Calculated properties

Formula & Theory & Remark & n-SBH [eV] & p-SBH [eV] \\
\hline
Mo2C/Ga2AsP(001) interface & r2SCAN with HSE06 band edges & this method failed a lab check: a barrier's change between two contacts on one III–V crystal; this method failed a lab check: a barrier's change between two nitrides or other such compounds on Si or Ge & 1.07 & 0.737 \\